Computed values

ZnEt2 adsorbed on hydroxylated bixbyite Y2O3(111), with 3.1 bridging OH per nm², not dissociated, surface concentration 0.52E14 cm-2 by rev-vdW-DF2//r²SCAN+rVV10 (remark: not checked against measurements) -> adsorption energy (negative if bound) -1.04 eV
tricarbonyl(2,3-dimethylbutadiene)ruthenium adsorbed on 4H-SiC(0001), with one OH on each top Si atom, not dissociated, surface concentration 1.02E14 cm-2 by HSE06-D3//r²SCAN+rVV10 (remark: not checked against measurements; an idealized termination) -> adsorption energy (negative if bound) -0.63 eV
AlMe2Cl adsorbed on bare rutile SnO2(110), coverage 0.78 per nm², intact by HSE06-D3//r²SCAN+rVV10 (remark: not checked against measurements; depends on the slab's thickness; counts from the monomer, though the vapour can be largely dimers; at best metastable, as a reacted form is lower in r2SCAN+rVV10) -> adsorption energy (negative if bound) -3.06 eV
F adatom on a bare Cu(110) slab, adsorbate loading of 0.93 per nm² by r²SCAN+rVV10 (remark: this method missed its lab check) -> adsorption energy (negative if bound) -4.37 eV, adsorption energy (against half a free F2 molecule) -3.51 eV
O3 adsorbed on the bare (0001) facet of Co, not dissociated, surface concentration 1.19E14 cm-2 by rev-vdW-DF2 (remark: the same calculation in r2SCAN+rVV10 missed its lab check; at best metastable, as a reacted form is lower in r2SCAN+rVV10) -> adsorption energy (negative if bound) -2.76 eV
SiF3CH3 on the Si-terminated C49-TiSi2(021) surface (a < c < b) by RPBE//rev-vdW-DF2 (remark: the same calculation in rev-vdW-DF2 missed its lab check) -> adsorption energy (negative if bound) 0.07 eV, formation energy (against CH4(g), SiH4(g), HF(g) and H2(g)) -3.31 eV
SiH3(NiPr2) adsorbed on the clean β-Ga2O3(010) surface, not dissociated, surface concentration 0.73E14 cm-2 by r²SCAN+rVV10 (remark: not checked against measurements; partly dissociated, with a bond stretched by over 18%; the surface is metastable, as it has a lower form; at best metastable, as a reacted form is lower in r2SCAN+rVV10) -> adsorption energy (negative if bound) -1.91 eV
HF adsorbed on amorphous HfO2 with 6.7 F per nm², coverage 0.84 per nm², intact by r²SCAN+rVV10 (remark: not checked against measurements; one small patch, and a learned potential made the glass; the surface is metastable, as it has a lower form; at best metastable, as a reacted form is lower in r2SCAN+rVV10; a bond of the surface opens) -> adsorption energy (negative if bound) -1.16 eV
tricarbonyl(1,3-cyclohexadiene)ruthenium adsorbed on amorphous Si3N4 with 4.3 NH2 and 4.3 NH per nm², not dissociated, surface concentration 0.86E14 cm-2 by RPBE-D3//r²SCAN+rVV10 (remark: not checked against measurements; one small patch, and a learned potential made the glass; the surface is metastable, as it has a lower form) -> adsorption energy (negative if bound) -0.81 eV
SiH2I2 on fully dehydroxylated α-quartz SiO2(0001), closed by siloxane bridges, not dissociated, surface concentration 0.70E14 cm-2 by rev-vdW-DF2//r²SCAN+rVV10 (remark: not checked against measurements) -> adsorption energy (negative if bound) -0.29 eV
SiMe2Cl2 adsorbed on Si0.5Ge0.5(100)-(2×1), with one H on each dimer atom, not dissociated, surface concentration 0.82E14 cm-2 by rev-vdW-DF2//r²SCAN+rVV10 (remark: not checked against measurements; one random arrangement of the alloy) -> adsorption energy (negative if bound) -0.32 eV
atomic I adsorbed on Al-terminated γ-TiAl(110) by optB88-vdW//rev-vdW-DF2 (remark: the same calculation in rev-vdW-DF2 missed its lab check) -> adsorption energy (negative if bound) -2.60 eV, formation energy (against HI(g) and H2(g)) -1.53 eV
SiH4 adsorbate on hydroxylated α-phase Al2O3(1-102) with surface densities of 4.1 nm⁻² terminal OH and 4.1 nm⁻² bridging OH, not dissociated, surface concentration 0.82E14 cm-2 by ωB97M-V//r²SCAN+rVV10 (remark: not checked against measurements) -> adsorption energy (negative if bound) -0.57 eV
Mo(PhEt)2 adsorbed on Mo(110), PhEt: ethylbenzene by optB88-vdW//rev-vdW-DF2 (remark: the same calculation in rev-vdW-DF2 missed its lab check) -> adsorption energy (negative if bound) -2.11 eV, formation energy (against Mo(s), CH4(g) and H2(g)) 14.16 eV
CH2 on the bare p(2×2)-reconstructed Si(100) surface with buckled dimers, not dissociated, surface concentration 0.85E14 cm-2 by ωB97M-V//r²SCAN+rVV10 (remark: the same calculation in r2SCAN+rVV10 missed its lab check) -> adsorption energy (negative if bound) -5.06 eV
InCp adsorbed on fluorinated bixbyite In2O3(111), with 10.1 F per nm², not dissociated, surface concentration 0.56E14 cm-2 by rev-vdW-DF2//r²SCAN+rVV10 (remark: not checked against measurements; one of several forms of this termination; a bond of the surface opens) -> adsorption energy (negative if bound) -1.29 eV